Simulation summary

compound	space group	case	functional	remark	²⁹Si isotropic hyperfine coupling constant [MHz]	silicon-29 dipolar hyperfine coupling constant (A∥ − A_iso)/2 [MHz]
beta-SiC	-	(V_C–O_C) defect complex, 3C polytype, charge +1, spin 1/2, about Cs symmetry, nucleus: Si with 2 C at 2.02 Å and 3 Si at 2.35 to 2.63 Å, 2.63 Å from the atom with the most spin	PBEsol on HSE06 geometries	the isotropic part lacks core polarization	33.7	-6.49
α-quartz SiO2	P3221	As on Si's site next to B on Si's site, charge +1, spin 1/2, about C1 symmetry, nucleus: Si with 4 O at 1.60 to 1.65 Å, 3.32 Å from the atom with the most spin	r2SCAN on HSE06 geometries	HSE06, which gave the structure, may spread the hole too far; the isotropic part lacks core polarization	13.9	-0.52
beta-Si3N4	P63/m	Ta_i defect, charge +2, spin 3/2, about S6 symmetry, nucleus: Si with 4 N at 1.70 to 1.78 Å, 2.85 Å from the atom with the most spin, mean of 6 alike	HSE06	the isotropic part lacks core polarization	-1.49	-0.52
Si-I	-	(C_i–C_Si) defect complex, charge -1, spin 1/2, about C2v symmetry, nucleus: Si with 1 C at 1.89 Å and 3 Si at 2.35 to 2.42 Å, 1.89 Å from the atom with the most spin, mean of 2 alike	PBEsol on HSE06 geometries	the isotropic part lacks core polarization	19.5	-0.18